Calculated properties

acetic acid adsorbed on hydroxylated α-Al2O3(0001), with 15.3 bridging OH per nm², molecular adsorbate, areal density 0.73 nm⁻² by RPBE-D3//r2SCAN+rVV10 (remark: not checked against measurements) → adsorption energy (negative if bound) -0.93 eV